First-principles data

Formula	Space group	Theory	Remark	Result
AgZn2I5	#1	rev-vdW-DF2	doubtful	directionally averaged hole effective mass (harmonic mean) 2.390 mₑ
PSeCl	#156	LDA	-	directionally averaged hole effective mass (harmonic mean) 0.690 mₑ; Hill shear modulus 23.67 GPa; VRH-averaged elastic modulus E 58.87 GPa; single-crystal elastic constant C11 113.0 GPa; single-crystal elastic constant C12 30.04 GPa
LaGe2NbO8	#119	LDA	doubtful	directionally averaged hole effective mass (harmonic mean) 0.824 mₑ
Pb3MgSnS5	#160	SCAN	-	directionally averaged hole effective mass (harmonic mean) 0.184 mₑ
KCaP	#129	PBEsol	-	directionally averaged hole effective mass (harmonic mean) 1.181 mₑ; Hill shear modulus 11.78 GPa; VRH-averaged elastic modulus E 30.73 GPa; single-crystal elastic constant C11 53.25 GPa; single-crystal elastic constant C12 3.92 GPa
Mg2Cd2Zn2Te5S	#5	r2SCAN	-	directionally averaged hole effective mass (harmonic mean) 0.342 mₑ
K2NbBiO6	#225	vdW-DF3-opt1	doubtful	directionally averaged hole effective mass (harmonic mean) 1.454 mₑ
Bi3SbS4Te2	Cm	GAM	-	directionally averaged hole effective mass (harmonic mean) 0.373 mₑ